Computed values

diffusion of the pair of substitutional Cl and a vacancy on Ni sites along the Σ7 (321)[-111] symmetric tilt grain boundary in CsCl-type NiAl by r2SCAN (remark: not checked against measurements) -> segregation energy of the defect from the NiAl lattice interior (negative = trapped at the boundary) -1.91 eV